First-principles data

When an ordered monolayer of the alcohol C12H26O (R-OH → RO* + ½ H2, R = dodecyl) on bare Ag(111) (4.63 molecules per nm², 1 per cell) is calculated with rev-vdW-DF2 (remark: this kind of calculation missed its lab check; such changes were mostly too negative), the coating-induced work function change is -0.87 eV. When an ordered monolayer of the alkyne C10H18 (R-C≡CH → RCC* + ½ H2, R = octyl) on clean platinum (111) surface (5 molecules/nm², 1 per cell) is calculated with r2SCAN+rVV10 on rev-vdW-DF2 geometries (remark: this kind of calculation missed its lab check; such changes were mostly too negative), the coating-induced work function change is -2.30 eV. When an ordered monolayer of the carboxylic acid C8H8O2 (R-COOH → RCOO* + ½ H2, R = benzyl) on clean aluminum (111) surface (3.63 molecules/nm², 1 per cell) is calculated with r2SCAN+rVV10 on rev-vdW-DF2 geometries (remark: this kind of calculation missed its lab check; such changes were mostly too negative; a thicker slab binds a little more weakly), the coating-induced work function change is -1.40 eV. When an ordered monolayer of the amine C12H27N (R-NH2 → RNH2*, R = dodecyl) on clean palladium (111) surface (5.09 molecules/nm², 1 per cell) is calculated with optB88-vdW on rev-vdW-DF2 geometries (remark: this kind of calculation missed its lab check; r2SCAN+rVV10's magnetism here may be an artefact; such changes were mostly too negative; noisy by about 0.05 eV), the coating-induced work function change is -3.24 eV. When an ordered monolayer of the thiol C10H5F17S (R-SH → RS* + H*, R = 1H,1H,2H,2H-perfluorodecyl, H* on a surface anion) on bare α-Al2O3(1-102) (2.74 molecules per nm², 2 per cell) is calculated with optB88-vdW on rev-vdW-DF2 geometries (remark: this kind of calculation missed its lab check; such changes were mostly too negative), the surface-dipole contribution to the work function change on coating (vacuum-level step, no band bending) is 0.54 eV. When an ordered monolayer of the carboxylic acid C7H6O2 (R-COOH → RCOO* + H*, R = phenyl, H* on a surface anion) on pristine (110) surface of rutile TiO2 (5.23 molecules/nm², 2 per cell) is calculated with r2SCAN+rVV10 on rev-vdW-DF2 geometries (remark: this kind of calculation missed its lab check; sensitive to the slab's thickness; such changes were mostly too negative; not every molecule is bonded to the surface; protons moved, so the layer isn't quite the equation's product), the surface-dipole contribution to the work function change on coating (vacuum-level step, no band bending) is -2.50 eV. When an ordered monolayer of the phosphonic acid C11H23O3P (R-PO(OH)2 → RPO3H* + H*, R = undec-10-enyl, H* on a surface anion) on clean AlN(10-10) surface (4.32 molecules/nm², 2 per cell) is calculated with BEEF-vdW on rev-vdW-DF2 geometries (remark: this kind of calculation missed its lab check; such changes were mostly too negative; protons moved, so the layer isn't quite the equation's product; the molecules pull a cation off the surface, and may etch it), the surface-dipole contribution to the work function change on coating (vacuum-level step, no band bending) is -0.84 eV. When an ordered monolayer of the thiol C11H22S (R-SH → RS* + ½ H2, R = undec-10-enyl) on clean NiAl(110) surface (3.46 molecules/nm², 2 per cell) is calculated with optB88-vdW on rev-vdW-DF2 geometries (remark: this kind of calculation missed its lab check; such changes were mostly too negative; noisy by about 0.05 eV), the coating-induced work function change is -0.73 eV. We ran optB88-vdW on rev-vdW-DF2 geometries on an ordered monolayer of the aminosilane C14H16F17NSi (O-H* + R-SiMe2(NMe2) → O-SiMe2R* + HNMe2, R = 1H,1H,2H,2H-perfluorodecyl) on OH-saturated 4H-SiC(0001), each outermost Si carrying one OH (3.05 molecules/nm², 1 per cell) (remark: this kind of calculation missed its lab check; on the hexagonally stacked one of this polytype's two terraces; such changes were mostly too negative; the uncoated slab has two close forms, which differ in work function; the reference surface relaxed to a lower form) and found that its surface-dipole contribution to the work function change on coating (vacuum-level step, no band bending) is 0.97 eV. When an ordered monolayer of the thiol C4H10S (R-SH → RS* + ½ H2, R = butyl) on clean titanium (0001) surface (5.39 molecules/nm², 2 per cell) is calculated with rev-vdW-DF2 (remark: this kind of calculation missed its lab check; r2SCAN+rVV10's magnetism here may be an artefact; such changes were mostly too negative; without spin, though the layer may be magnetic), the coating-induced work function change is -2.11 eV. When an ordered monolayer of the thiol C6H6S (R-SH → RS* + H*, R = phenyl, H* on a surface anion) on clean GaN(10-10) surface (2.43 molecules/nm², 2 per cell) is calculated with rev-vdW-DF2 (remark: this kind of calculation missed its lab check; such changes were mostly too negative), the surface-dipole contribution to the work function change on coating (vacuum-level step, no band bending) is -0.68 eV. When an ordered monolayer of the alcohol C12H26O (R-OH → RO* + H*, R = dodecyl, H* on a surface anion) on bare monoclinic ZrO2(001) (3.73 molecules per nm², 1 per cell) is calculated with BEEF-vdW on rev-vdW-DF2 geometries (remark: this kind of calculation missed its lab check; such changes were mostly too negative; the surface may rebuild to a lower form), the surface-dipole contribution to the work function change on coating (vacuum-level step, no band bending) is -1.11 eV.